First-principles data

crystal & space group & theory & remark & result \\
\hline
Li3TeF & Pm-3m & GGA-PBEsol & - & modulus of rigidity (Hill average) 32.31 GPa; Hill-averaged Young's modulus 77.38 GPa; elastic stiffness coefficient c11 80.39 GPa; elastic stiffness coefficient c12 23.74 GPa; elastic stiffness coefficient c44 35.28 GPa; ν_VRH 0.197 \\
orthorhombic ScAl2Te4 (scandium aluminum telluride) & Imma & PET-MAD-S 1.6 (machine-learned potential) & - & modulus of rigidity (Hill average) 21.97 GPa; Hill-averaged Young's modulus 57.21 GPa; highest phonon frequency at q = 0 for the cell used in the calculation 294.2 cm-1; ν_VRH 0.302; aggregate compressional wave velocity V_P 3.978 km/s; v_t (polycrystal) 2.119 km/s \\
monoclinic HfV2O6 (hafnium vanadium oxide) & C2/m & GGA-PBEsol & - & modulus of rigidity (Hill average) 37.24 GPa; Hill-averaged Young's modulus 100.5 GPa; highest spin magnetic moment among all atomic sites 0.760 μB; ν_VRH 0.350; aggregate compressional wave velocity V_P 5.635 km/s; v_t (polycrystal) 2.709 km/s \\
monoclinic Zr2Ti3Si4 (zirconium titanium silicide) & P21/c & MACE-MPA-0 (machine-learned potential) & - & modulus of rigidity (Hill average) 101.4 GPa; Hill-averaged Young's modulus 249.7 GPa; ν_VRH 0.232; aggregate compressional wave velocity V_P 7.662 km/s; v_t (polycrystal) 4.529 km/s; Debye temperature Θ_D from the average sound velocity 588.4 K \\
tetragonal La2CuZn4Al3 intermetallic & P-4m2 & PET-OMat-S (machine-learned potential) & - & modulus of rigidity (Hill average) 34.37 GPa; Hill-averaged Young's modulus 88.87 GPa; elastic stiffness coefficient c11 125.6 GPa; elastic stiffness coefficient c12 32.13 GPa; elastic stiffness coefficient c13 56.15 GPa; elastic stiffness coefficient c33 102.9 GPa \\
tetragonal ScRhCoSi2 (scandium rhodium cobalt silicide) & I-4m2 & PET-OMat-S (machine-learned potential) & - & modulus of rigidity (Hill average) 75.62 GPa; Hill-averaged Young's modulus 195.3 GPa; elastic stiffness coefficient c11 238.5 GPa; elastic stiffness coefficient c12 116.0 GPa; elastic stiffness coefficient c13 106.5 GPa; elastic stiffness coefficient c33 271.5 GPa \\
K2HfH6 & P-62m & PET-OMAD-S (machine-learned potential) & - & modulus of rigidity (Hill average) 26.70 GPa; Hill-averaged Young's modulus 63.97 GPa; elastic stiffness coefficient c11 68.03 GPa; elastic stiffness coefficient c12 14.61 GPa; elastic stiffness coefficient c13 12.60 GPa; elastic stiffness coefficient c33 107.7 GPa \\
cubic ordered In0.75Ga0.25Se & Pm-3m & r²SCAN & doubtful & modulus of rigidity (Hill average) 22.84 GPa; Hill-averaged Young's modulus 60.87 GPa; mixing energy relative to InSe and GaSe in the Fm-3m structure 7.942 meV/atom; ν_VRH 0.333; aggregate compressional wave velocity V_P 3.804 km/s; v_t (polycrystal) 1.905 km/s \\